Calculated properties

When the initial complex formed between MoOCl4 and CH3SH in the gas phase before protolytic cleavage to MoO(CH3S)Cl3 and HCl (singlet) is calculated with ωB97X-D3(BJ), the Mo-Cl distance (bond that the reaction breaks) is 2.29 Å, the Mo-Cl Mayer bond order (bond that the reaction breaks) is 1.05, the H-S distance (bond that the reaction breaks) is 1.34 Å, the H-S Mayer bond order (bond that the reaction breaks) is 0.95, the Mo-S distance (bond that the reaction forms) is 2.83 Å and the Mo-S Mayer bond order (bond that the reaction forms) is 0.43.

When the vapor-phase conversion of MoO2(C2H5)Cl and Zn(C2H5)2 into MoO2(C2H5)2 and Zn(C2H5)Cl by exchange of ligands is calculated with ωB97X-D3(BJ), the Mo-Cl distance (reacting bond in the first reactant) is 2.26 Å, the Mo-Cl Mayer bond order (reacting bond in the first reactant) is 0.98, the Hirshfeld charge on the Mo in the first reactant is 0.88 e, the Zn-C distance (reacting bond in the second reactant) is 1.96 Å, the Zn-C Mayer bond order (reacting bond in the second reactant) is 0.97 and the Hirshfeld charge on the Zn in the second reactant is 0.48 e.